First-principles data

Pd9Pb2Ge (P-3m1, No. 164) was studied in PET-OMat-S (machine-learned potential), where its mean atomic volume equals 16.7 Å3/atom.
Sn4SSe2Te (P4mm, No. 99) was studied in DFT (r2SCAN), where its mean atomic volume equals 28.4 Å3/atom.
Within MACE-MPA-0 (machine-learned potential), Pt4CoNiCu8 (P2/m) is found to have a mean atomic volume of 13.2 Å3/atom.
Within rev-vdW-DF2, SbSe (Imm2, No. 44) (-3% biaxial strain in the (010) plane) is found to have a mean atomic volume of 27.6 Å3/atom.